Simulation summary

| Compound | Space group | Case | Functional | Result | observed |
|---|---|---|---|---|---|
| hexagonal WC | P-6m2 | +3% biaxial strain in the (0001) plane | GGA-PBEsol | electron-phonon resistivity at 300 K 13.4 μΩ cm | unstrained WC (δ-WC, hexagonal, P-6m2): resistivity = 20 μΩ cm |
| rhombohedral yttrium oxyfluoride | R-3m | at a pressure of 5 GPa | GGA-PBEsol | volumetric change -3.107 % | - |